DFT results

r2SCAN+rVV10 predicts that the reaction SiH2Cl2(g) → SiHCl2* + H* (dissociative adsorption; SiHCl2 goes to the C atom and H to the Si atom) at an atom of a step's edge and the lower terrace's nearest (bare C and bare Si) on otherwise H-covered 4H-SiC(0001) with bilayer steps (2.62 nm² cell) has a R(Si-C) in the transition-state geometry, new bond of 3.49 Å, a R(H-Si) in the transition-state geometry, new bond of 1.86 Å, a transition-state interatomic distance of the Si–H bond broken in the reaction of 1.58 Å and a lower bound on the imaginary mode frequency at the first-order saddle point of 82 cm^-1.

r2SCAN+rVV10 gives the etch step (*Si)2(*SiF)SiF + CF2(g) → (*Si)2SiF-CF2-*SiF (CF2 inserting into the Si-Si dimer bond) on F-terminated Si(100)-(2×1) (one F per dimer atom) (supercell cross-section 1.18 nm²) a Si-C distance at the transition state (a bond that the reaction forms, shorter of two) of 2.53 Å, a Si-C distance at the transition state (a bond that the reaction forms, longer of two) of 3.03 Å and a TS bond distance of the Si–Si bond cleaved in the reaction of 2.46 Å.